formula; space group; functional; 4d-projected electron count per Zr site in the occupied bands; band center ε_4d − E_F of occupied Zr states [eV]; 4d-projected electron count per Ag site in the occupied bands; band center ε_4d − E_F of occupied Ag states [eV]; 5d-projected electron count per Au site in the occupied bands; band center ε_5d − E_F of occupied Au states [eV]
Ag2AuZr; No. 119; r2SCAN meta-GGA; 3.2; -2.41; 9.8; -5.08; 9.6; -5.03